Calculated properties

We ran LAK on r2SCAN geometries on an In atom (with a share of the trapped electrons; neighbours O at 2.18, 2.27, 2.35 and 2.41 Å; nearest metal Zn at 2.74 Å; 1.62 Å from the defect) at an O vacancy (charge 0; the missing O was bonded to 1 In and 3 Zn; nearest metals In at 1.6 Å, Zn at 1.8 Å, Zn at 2.2 Å, Zn at 2.6 Å and In at 3.2 Å) in amorphous InGaZnO₄ (remark: such values missed their lab check, which had only other elements; a learned potential made the glass) and found that its quadrupole coupling C_Q of ¹¹⁵In is -126 MHz and its field-gradient asymmetry η is 0.60.